Simulation summary

* MgGa2SiN4 (I-42m): DFT (r2SCAN) CBM effective mass 0.27 mₑ
* Co4NiSi5 (P4/m, tetragonal): hybrid DFT (HSE06) calculated electronic band gap 0.00 eV
* low cristobalite (silica): sX-LDA calculated electronic band gap 7.10 eV; vs experiment: SiO2 (phase not stated): band gap 9.0 eV (indirect)
* CsScH2P2O8 (P21/c, monoclinic), +4.5% uniaxial strain along [100]: DFT (PBEsol) (remark: doubtful: two programs disagree under PBEsol) CBM effective mass 3.29 mₑ
* C5H4N2O3S2 (P-1, triclinic), at 4 GPa: rVV10 (remark: doubtful: the cell isn't fully relaxed) calculated lowest direct band-gap energy E_dir 2.029 eV
* La2Sc3GaN6 (Pm, monoclinic): PET-OMAD-S (machine-learned potential) average volume per atom 13.0 A^3/atom
* RuPt2AgCu4 (R-3m, rhombohedral): TM density of states within about 0.2 eV of the Fermi energy 0.637 states/eV per atom, spin polarization near EF -35.14 %, largest atomic spin magnetic moment 1.429 Bohr magnetons
* La2Mn3ZnSn4 (P-4m2): DFT (r2SCAN) (remark: not the ground state) calculated electronic band gap 0.00 eV
* Sn2CdS3 (Cmmm, orthorhombic), Amm2 order: OFR2 (remark: doubtful: it includes the strain energy of another functional's geometry) total energy with respect to the I4/mmm-ordered phase 7.625 meV/atom
* α-PbO2-type tin dioxide (Pbcn, orthorhombic), -3% biaxial strain in the (100) plane: SOGGA CBM effective mass 0.18 mₑ; vs experiment: unstrained SnO2 (P42/mnm): electron mass 0.3 m_e (density-of-states)
* Y2Zr2S7 (C2/m): hybrid DFT (HSE06) E_f -1.86 eV atom⁻¹
* Ca2RuIrO6 (C2/m, monoclinic): DFT (PBEsol) (remark: doubtful) average volume per atom 11.0 A^3/atom